Calculated properties

Q: What does SevenNet-l3i5 (machine-learned potential) give for TeSnO4 in Cmmm?
A: The average volume per atom is 14 Å^3/atom.

Task: estimate the LDA result for cubic Mo6AlGa in Pm-3, No. 200.
Answer: average volume per atom 15 Å^3/atom